Calculations on MgIn2SnAs4 (space group I-42m) with HSEsol yield a formation enthalpy of -0.36 eV atom⁻¹.
With HSE, we obtain for HgTeO4 (space group C2/c) a formation enthalpy of -0.70 eV atom⁻¹.
With r2SCAN, for the best-conducting or the mean polarisation, we obtain for PdCu5Al2 (space group P-4m2) (remark: above a zero of ε1 at 2.63 eV that is too damped to count) a lowest plasmon excitation energy (polarization-averaged or polarized along the best-conducting direction) of 17.97 eV.
With r2SCAN+U, we obtain for Fe2(PO4)Cl (space group C2/c) a bulk elastic modulus of 94 GPa.
With r2SCAN's bands fitted to HSE06's (with spin-orbit coupling), we obtain for orthorhombic BiO4Ta a HSE06 band gap of the underlying bands, including spin–orbit coupling of 4.25 eV.
With HSE, we obtain for Mg3Hg2Se5 (space group I-4m2) a formation enthalpy of -0.97 eV atom⁻¹.
With r2SCAN+U, we obtain for tetragonal Au2CaO4 (space group I4_1/a) a Γ_4ph/Γ_total of heat-carrying phonons at room temperature (r2SCAN+U, BTE) of 4.0 %.
Calculations on CdZn4O5 (space group P3m1) with Boltzmann equation in the hybrid HSE06 yield a fractional contribution of the wave-like channel to κph at room temperature (BTE, HSE06 force constants) of 2.09 %, a κL anisotropy (max/min) at room temperature from the HSE06 phonon BTE of 2.45, a smallest principal value of the HSE06 BTE lattice thermal conductivity tensor at room temperature of 7.85 W/m·K, an average phonon linewidth-to-frequency ratio at room temperature from the Boltzmann transport equation with HSE06 of 1.15 % and a HSE06 lattice thermal conductivity κ_lat at room temperature, averaged over x, y and z of 15.4 W/m·K.